| Compound | Space group | System | Method | Remark | Result |
|---|---|---|---|---|---|
| one Au atom on free-standing monolayer 1H-MoTe2 with two Te vacancies, one in each face and as close as they can be | - | - | HSE06+rVV10 on r2SCAN+rVV10 geometries | the same calculation in r2SCAN+rVV10 missed its lab check; at its deepest site the atom has taken the place of one Mo, which it pushed off | E_b at the lowest-energy site, relative to the free atom (positive = bound) 3.54 eV; energy at the most stable site relative to an adatom on the pristine sheet -2.29 eV |
| cubic Mo | Im-3m, no. 229 | substitutional Al-P pair (both on Mo sites), separated by 3.23 Å, their lattice sites by 3.15 Å, 4 host atoms adjacent to both, 108-site supercell | PBEsol on rescaled r2SCAN geometries | the same calculation in r2SCAN missed its lab check on indium's pairs in Cu and Ag | binding energy (positive for attraction) -0.127 eV |
| one Ga atom on substrate-free monolayer 1H-MoTe2 with one vacant Mo site | - | - | rev-vdW-DF2 on r2SCAN+rVV10 geometries | the same calculation in r2SCAN+rVV10 missed its lab check | E_b at the lowest-energy site, relative to the free atom (positive = bound) 3.56 eV; energy at the most stable site relative to an adatom on the pristine sheet -2.33 eV |
| tetragonal Cu-Al compound CuAl2 | I4/mcm, no. 140 | C_i-F_i defect pair, θ-phase supercell with 96 lattice sites | RPBE on rescaled r2SCAN geometries | not checked against measurements; the interaction reaches far, so further shells and periodic images may matter | E_b of the most stable configuration found (E_b > 0 for attraction) 0.210 eV |
| Rh | Fm-3m | H-N pair (interstitial H and interstitial N), 108-site supercell, 3.94 Å apart, sharing 1 host neighbour, H beside 6 Rh, N beside 6 Rh | r²SCAN | not checked against measurements | binding energy (positive for attraction) -0.055 eV |
| hexagonal Ru | P63/mmc, no. 194 | Mo on one Ru site paired with F displaced from the center of a second, vacant Ru site, 96-site supercell, pair separation 2.08 Å, lattice-site separation 2.65 Å, 2 common host neighbors, F coordinated by 2 Ru | PBEsol on rescaled r2SCAN geometries | the same calculation in r2SCAN missed its lab check on indium's pairs in Cu and Ag; may include binding to the vacancy beside F; the interaction reaches far, so further shells and periodic images may matter | binding energy (positive for attraction) 0.447 eV |
| one silicon atom on suspended defect-free graphene | - | - | HSE06-D3(BJ) on r2SCAN+rVV10 geometries | barely checked against measurements | E_b (most stable site, vs. free atom, positive when bound) 0.54 eV |
| one Cl atom on freestanding h-BN monolayer with a 4-atom nanopore (one B and its 3 nearest neighbours missing) | - | - | rev-vdW-DF2 on r2SCAN+rVV10 geometries | barely checked against measurements | E_b (most stable site, vs. free atom, positive when bound) 2.14 eV; energy relative to ½ Cl2, at its deepest site -0.72 eV; energy relative to an adatom on the pristine sheet, at its deepest site -1.39 eV |